Simulation summary

1. reaction Mo(N(CH3)2)2* → Mo(N(CH3)2)* + N(CH3)2* on Si-terminated tetragonal MoSi2(112): harmonic transition-state theory on RPBE//rev-vdW-DF2 (remark: no saddle was found on the path) log10 k_fwd (s⁻¹) at 200 °C 2.8, log10 k_fwd (s⁻¹) at 300 °C 4.7, log10 k_fwd (s⁻¹) at 400 °C 6.1, log10 of the reverse rate coefficient in s⁻¹ per surface site at 300 °C, for unit coverages of the reacting species 3.5
2. bixbyite indium(III) oxide, magnesium on the indium site adjacent to a missing oxygen atom (Mg_In–V_O), charge +2, spin 1/2, on the In site with 6 O at a mean 2.19 Å, about C1 symmetry, nucleus: In with 6 O at 2.17 to 2.19 Å, 3.68 Å from the atom with the most spin: HSE06 (remark: the isotropic part lacks core polarization) Fermi contact hyperfine parameter a of ¹¹⁵In -47.8 MHz, ¹¹⁵In anisotropic HF coupling A_aniso (A∥ = A_iso + 2A_aniso) -0.95 MHz
3. a 4-atom Ru cluster on bare TiC(100), lowest flat-lying form: r²SCAN+rVV10 minimum intra-cluster Ru-Ru bond length 2.39 Å, shortest adsorbate–C(surface) distance 1.93 Å, cluster net charge from Bader analysis -0.05 e, net Hirshfeld spin moment of the cluster 5.2 μB, adhesion energy relative to the free cluster frozen in its supported geometry (positive = bound) 11.06 eV
4. hydroxylated α-Al2O3(0001), with 15.3 bridging OH per nm², surface O atom (bonded to H and Al, and to Ge of the adsorbate; donating an H bond to O; 0.2 Å above the adsorbate-free surface's top heavy atom) beside intact adsorbed GeF4, coverage 0.73 per nm²: HSE06 ΔSCF on r²SCAN+rVV10 geometries (remark: its lab check passed, but had no case like this) oxygen 1s ionisation energy referred to the adsorbate-free surface's vacuum level after calibration against a single measured line 537.22 eV, XPS chemical shift of O 1s from the substrate component 3.06 eV